First-principles data

- monoclinic Cs₂SrCdI₆(100) slab [P2₁/c]: r2SCAN+rVV10 surface energy γ 0.23 J m-2
- monoclinic Mn₂MoTc₂F₁₅ [Cc]: r2SCAN+U cell volume per atom 13.8 Å3/atom
- orthorhombic La₄Mn₈GeSi₃C₄ [Pmm2]: r2SCAN heat of formation -0.40 eV per atom
- tetragonal FePt₃ [I4/mmm]: r2SCAN bulk modulus 243 GPa
- tetragonal MnCoSi₄ [P4/mmm]: r2SCAN cell volume per atom 12.4 Å3/atom
- chalcopyrite LiInS2 [I-42d]: r2SCAN+rVV10 net spin moment 0.00 μB/atom
- tetragonal MgV₂Pd₂ [I4/mmm]: PBEsol cell volume per atom 14.6 Å3/atom
- FeAlSi2 [Cmcm]: r2SCAN net spin moment 0.00 μB/atom
- monoclinic InTaF₃ [P2₁/c]: r2SCAN cell volume per atom 18.1 Å3/atom
- trigonal KBiS [P3̄m1]: optB86b-vdW crystallographic density Dx 4.23 g/cm3, E_hull (compound itself excluded from the hull) 164 meV/atom, Fermi-level density of states 0.01 per eV per atom
- orthorhombic TaGe₉ [Pmma]: r2SCAN crystallographic density Dx 6.67 g/cm3, E_hull (compound itself excluded from the hull) 120 meV/atom, cohesive energy (E_coh) 4.23 eV per atom, Fermi-level density of states 0.16 per eV per atom
- CuMgAuO2 [Amm2]: r2SCAN cell volume per atom 11.6 Å3/atom